DFT results

K₂TiNbO₆ (P4mm), Mn-for-Ti substitution, site fraction 1/4
functional: r²SCAN
remark: doubtful
substitution energy E_sub: 4.01 eV

TaMo3C2N2 (P-6m2), B substituting for C, 1 in 8
functional: r2SCAN+SOC
remark: doubtful: it includes the strain energy of another functional's geometry
substitution energy E_sub: 0.34 eV

orthorhombic perovskite CaTiO₃, Mg-for-Ca substitution, site fraction 1/8
functional: PET-OMat-S (machine-learned potential)
substitution energy E_sub: 1.67 eV

Sr₂RhPtN (P4/mmm), As-for-N substitution, site fraction 1/6
functional: GGA-PBEsol
substitution energy E_sub: 2.56 eV

HgZn2S3 (P21), Li substituting for Hg, 1 in 4
functional: BEEF-vdW
remark: doubtful: it includes the strain energy of another functional's geometry
substitution energy E_sub: -1.59 eV

cubic SnO₂ (Pa3̄), Te-for-Sn substitution, site fraction 1/8
functional: HSE
substitution energy E_sub: 3.19 eV

Ag₂ZnSnS₄ (I4̄2m), Pt-for-Ag substitution, site fraction 1/8
functional: LDA
remark: doubtful: it includes the strain energy of another functional's geometry
substitution energy E_sub: 0.94 eV

Ti₃Al (P6₃/mmc), Zn-for-Ti substitution, site fraction 1/18
functional: r2SCAN+rVV10
substitution energy E_sub: 0.30 eV

NaLiH₂S₂ (C2), As-for-S substitution, site fraction 1/8
functional: GGA-PBEsol
substitution energy E_sub: 2.85 eV

Zr₆AuSn (Pm3̄), In-for-Sn substitution, site fraction 1/4
functional: r2SCAN+D3(BJ)
substitution energy E_sub: 0.59 eV

Ag₅In (R3m), Zn-for-In substitution, site fraction 1/4
functional: r²SCAN
remark: doubtful
substitution energy E_sub: -0.20 eV

CaB₂GeO₆ (R3̄), Cr-for-Ge substitution, site fraction 1/4
functional: MS-PBEl
remark: doubtful: it includes the strain energy of another functional's geometry
substitution energy E_sub: -0.28 eV

SrPdZnGe2 (I-4m2), In substituting for Pd, 1 in 5
functional: r²SCAN
remark: doubtful
substitution energy E_sub: 1.02 eV

YPt₂Ge (Pnma), In-for-Ge substitution, site fraction 1/8
functional: GGA-PBEsol
substitution energy E_sub: 0.92 eV

kesterite Cu₂ZnSnS₄, Sc-for-Sn substitution, site fraction 1/4
functional: MACE-MPA-0+D3(BJ) (machine-learned potential)
substitution energy E_sub: -2.88 eV

orthorhombic AgCNS, Mo-for-Ag substitution, site fraction 1/8
functional: GGA-PBEsol
substitution energy E_sub: 2.30 eV

NbPt₁₂Al₃ (P4/mmm), Si-for-Al substitution (site 2 of 2), site fraction 1/6
functional: r²SCAN
substitution energy E_sub: 1.38 eV

VPd₉Sn₂ (P4/mmm), In-for-Sn substitution, site fraction 1/4
functional: MACE-MPA-0 (machine-learned potential)
substitution energy E_sub: 0.01 eV

Pt5Al (Cmmm), Au substituting for Pt (site 1 of 3), 1 in 30
functional: HSE
remark: doubtful: it includes the strain energy of another functional's geometry
substitution energy E_sub: 0.73 eV

Cd₃ZnS₂Se₂ (Cmm2), Sb-for-Se substitution, site fraction 1/8
functional: r²SCAN
substitution energy E_sub: 2.55 eV

Mg₃Zn₅Se₄Te₄ (Pm), Sb-for-Te substitution (site 3 of 4), site fraction 1/8
functional: HSE
remark: doubtful: it includes the strain energy of another functional's geometry
substitution energy E_sub: 2.20 eV

Sr2LaTaO6 (P21/c), Ca substituting for La, 1 in 4
functional: r2SCAN+D3(BJ)
substitution energy E_sub: 3.18 eV

WV₂IrO₈ (Imm2), Mo-for-vanadium substitution (site 2 of 2), site fraction 1/6
functional: BLYP
remark: doubtful: it includes the strain energy of another functional's geometry
substitution energy E_sub: 1.88 eV

CdS (Pmmn), As-for-S substitution (site 1 of 2), site fraction 1/12
functional: LDA
remark: doubtful: it includes the strain energy of another functional's geometry
substitution energy E_sub: 2.38 eV

Ga₂Te₅ (I4/m), Pb-for-Ga substitution, site fraction 1/16
functional: SCAN+rVV10
remark: doubtful: it includes the strain energy of another functional's geometry
substitution energy E_sub: 0.96 eV

Sr₂InSn (P2₁/m), La-for-Sr substitution (next to 4 In and 3 Sn), site fraction 1/16
functional: r²SCAN
substitution energy E_sub: -0.25 eV

La₂Ag₂Al₃ (C2/m), Pb-for-Al substitution (5-fold site), site fraction 1/12
functional: HSE
substitution energy E_sub: 0.14 eV

In₂GaP₂As (Cm), Pb-for-In substitution (next to 1 As and 3 P), site fraction 1/12
functional: LDA
remark: doubtful: it includes the strain energy of another functional's geometry
substitution energy E_sub: 1.50 eV

Ga5Al2Sb7 (P1), Pb substituting for Ga (site 1 of 3), 1 in 10
functional: r²SCAN
substitution energy E_sub: 1.28 eV

AgCd2GaS2Se2 (Pm), Ge substituting for Ga, 1 in 4
functional: GGA-PBEsol
substitution energy E_sub: 0.72 eV

Zr5Ge3 (P63/mcm), Si substituting for Ge, 1 in 12
functional: GGA-PBEsol
substitution energy E_sub: -0.03 eV

TaMoSi2C4 (P3m1), W substituting for Mo, 1 in 4
functional: GGA-PBEsol
substitution energy E_sub: 0.00 eV